Computed values

A sheet of lead monoxide was studied in GGA-PBE, where its calculated band gap equals 2.4 eV. Within GGA-PBEsol, PbSn4Se5 (space group I4/mmm) (remark: without LO-TO splitting) is found to have an ω_max(Γ) of 143 cm^-1. Y2InGaSe6 (space group P-6m2) (at 16 GPa) was studied in LDA (remark: doubtful), where its average DOS within approximately ±0.2 eV of the Fermi level equals 0.031 states/eV per atom. Fe2CoPt (space group Pmmm) was studied in SevenNet-0 (machine-learned potential) (remark: without LO-TO splitting), where its ω_max(Γ) equals 278 cm^-1. Within revPBE+D3(BJ), GaAl2Sb3 (space group P3m1) (remark: doubtful: it includes the strain energy of another functional's geometry) is found to have a heat of formation of 0.0 eV per atom. Within GGA-PBE, lithiophilite (LMP) (+1.2% biaxial strain in the (001) plane) (remark: doubtful) is found to have an electron band mass of 2.69 m_0. Ca2InTaO6 (space group P4/mmm) was studied in r2SCAN+D3(BJ), where its calculated band gap equals 1.4 eV. Within PBE+D3(BJ), ordered W0.25Mo0.75S2 (space group Pm) is found to have a calculated band gap of 0.0 eV. PdAu (space group Fd-3m) was studied in GGA-PBEsol, where its average DOS within approximately ±0.4 eV of the Fermi level equals 0.656 states/eV per atom and its E − E(R-3m ordering) equals -1.459 meV/atom. ordered Hf0.5Zr0.5C (space group P4/mmm) was studied in r²SCAN, where its bulk modulus K equals 241 GPa. Within LAK, Ta4AlTe4Se4 (space group F-43m) (remark: doubtful: it includes the strain energy of another functional's geometry) is found to have a heat of formation of -0.6 eV per atom. TaNbV2O10 (space group P4) was studied in GGA-PBEsol, where its cell length a equals 6.793 Å, its c-axis length equals 4.002 Å, its density equals 4.816 g/cm^3, its mean nearest-neighbour distance equals 1.738 Å, its min. Ta–1NN distance equals 1.834 Å and its longest Ta bond length in the first coordination shell equals 2.168 Å. Within SevenNet-0 (machine-learned potential), Cu2FeGeS4 (space group I-42m) is found to have a heat of formation of -0.3 eV per atom. Within PBE+D3(BJ), BiSb3Se4Te2 (space group Pm) (+2.4% biaxial strain in the (001) plane) is found to have a strain energy of 7.268 meV/atom and an average in-plane stress (tensile positive) of 1.719 GPa. HfTiSn2O8 (space group P3m1) (+1% uniaxial strain along [0001]) was studied in GGA-PBE (remark: doubtful), where its electron band mass equals 2.53 m_0. Cu7Zn (space group P2/m) was studied in GFN1-xTB (tight binding), where its Hill-averaged shear modulus G_H equals 8.60 GPa and its Hill Young's modulus E_H equals 24.45 GPa.